DFT results

With LDA, we obtain for ordered LiMg0.5Hg0.5Bi (P-4m2) a calculated energy band gap of 0.00 eV. With PBEsol0, we obtain for NaBe4As3 (P4/mmm) a calculated energy band gap of 1.41 eV. With TASK, we obtain for ordered TiPtGe0.5Si0.5 (R3m) a calculated energy band gap of 1.19 eV. With PBEsol+D3, we obtain for HgGeSe (P3m1) a calculated energy band gap of 0.00 eV. Calculations on V2B3 (Cmcm) (biaxially strained by +2% in the (001) plane, cell otherwise fixed) with HSE06 yield a calculated energy band gap of 0.00 eV. With HISS, we obtain for Sr4GeTeI2 (P2/m) (-1.5% [100] uniaxial strain) a calculated energy band gap of 0.80 eV. Calculations on BaSr3O3 (R3m) with r2SCAN yield a calculated energy band gap of 0.58 eV. With v2-sregTM, we obtain for Cs2PdPt2Se4 (Fmmm) a calculated energy band gap of 0.94 eV.